HSE predicts that Sr$_{3}$P$_{2}$O$_{2}$S$_{6}$ in No. 164 has a calculated bandgap energy of 2.87 eV.
r²SCAN+rVV10 gives the (0 0 1) surface plane of Ga$_{4}$SiSb$_{2}$Te in No. 121 a surface energy of 0.87 J m-2.
r²SCAN predicts that Cu$_{5}$Ge in No. 155 has a r2SCAN λ⟨ω²⟩ with spin-orbit correction where applied of 92 meV² and an ω$_{log}$ (r2SCAN, with any SOC correction) of 14.2 meV.
DD-r²SCANH with spin-orbit coupling predicts that Ga$_{4}$SnO$_{7}$ in No. 31 has a calculated bandgap energy of 5.10 eV.
r²SCAN predicts that Ag8SiS6 in Pna21 has an incompressibility of 50 GPa.
r²SCAN gives Li3ScO3 in R-3 an E$_{f}$ of -2.66 eV/atom.
DD-r²SCANH with spin-orbit coupling gives Cu$_{3}$TaSe$_{4}$ in No. 121 an E$_{g}$^dir − E$_{g}$ (DD-r2SCANH) of 0.25 eV.
r²SCAN predicts that Na$_{2}$Zn$_{3}$F$_{8}$ in No. 12 has an incompressibility of 56 GPa.
r²SCAN predicts that NaSbTeO$_{6}$ in No. 163 has a lattice thermal conductivity along the most conductive direction at 300 K (BTE, r2SCAN) of 18.02 W m⁻¹ K⁻¹.
r²SCAN+rVV10 predicts that MgIn2Se2S2 in R-3m has a G of 17 GPa and a modulus of elasticity in tension of 43 GPa.
HSE gives chalcopyrite CdSiAs$_{2}$ a smallest vertical energy difference, up to 5 eV, between the electron band and the next band near the conduction band edge in HSE06 of 0.14 eV.
r²SCAN+U predicts that ZnCrP2O7 in P21/c has a theoretical density of 3.82 g/cm³ and an E$_{compound}$ − E$_{competing}$ phases of 40 meV atom⁻¹.
Boltzmann equation in r²SCAN, with Rb's mass set to 300 gives Rb$_{2}$PtC$_{2}$ in No. 164 (temperature: 300, grain: 20, mass of: Rb, mass: 300.0) an orientation-averaged phonon thermal conductivity at 300 K from the Boltzmann transport equation using r²SCAN and a modified mass for one element of 7.21 W m⁻¹ K⁻¹, a maximum directional κ$_{L}$ at 300 K from the r2SCAN phonon Boltzmann transport equation with one element's mass modified of 19.23 W m⁻¹ K⁻¹, a lattice thermal conductivity along the least conductive direction at 300 K (BTE, r2SCAN, one element's atomic mass modified) of 1.20 W m⁻¹ K⁻¹, a κ$_{L}$,max/κ$_{L}$,min at 300 K (r²SCAN, BTE, mass of one element modified) of 16.06, a κ$_{lat}$ (avg., isotopically pure, 300 K, r2SCAN-BTE, mass of one element modified) of 7.25 W m⁻¹ K⁻¹ and an average frequency-normalised phonon broadening at 300 K from Boltzmann transport in r2SCAN with a modified mass for one element of 2.63 %.
HSE predicts that Ag$_{2}$AlBS$_{4}$ in No. 82 has a calculated smallest valence-to-conduction band separation at the same k-point of 3.40 eV, a theoretical density of 4.24 g/cm³ and an E$_{compound}$ − E$_{competing}$ phases of 35 meV atom⁻¹.
r²SCAN+rVV10 gives the (0 0 1) surface plane of černýite (Cu$_{2}$CdSnS$_{4}$) a surface energy of 0.48 J m-2.
r²SCAN+rVV10 predicts that Ag2CdSiSeS3 in Cm has a calculated smallest valence-to-conduction band separation at the same k-point of 1.36 eV.
r²SCAN+rVV10 gives S in No. 154 a calculated smallest valence-to-conduction band separation at the same k-point of 2.30 eV.
GGA-PBEsol gives Hg5Pb in Pmmn a magnetic moment of 0.00 μB/atom.
r²SCAN+rVV10 gives KSbS$_{2}$ in No. 14 an incompressibility of 21 GPa.
r²SCAN+rVV10 predicts that Ca3Bi2O in Cmcm has a G of 26 GPa and a modulus of elasticity in tension of 66 GPa.
HSE predicts that Sr$_{12}$Al$_{14}$O$_{33}$ in No. 82 has a calculated smallest valence-to-conduction band separation at the same k-point of 2.92 eV, a theoretical density of 3.48 g/cm³ and an E$_{compound}$ − E$_{competing}$ phases of 11 meV atom⁻¹.
r²SCAN+U gives BaCu$_{3}$O$_{4}$ in No. 223 an E$_{f}$ of -1.10 eV/atom.
r²SCAN gives hexagonal HfB$_{2}$ a logarithmic average phonon frequency ω$_{log}$ in r2SCAN of 39.2 meV and a r2SCAN product λ⟨ω²⟩ of EPC constant and mean square phonon frequency of 441 meV².
strained cells' levels (r²SCAN, without spin-orbit coupling) gives Zn2PN3 in Cmc21 a deformation potential constant for holes of 1.4 eV.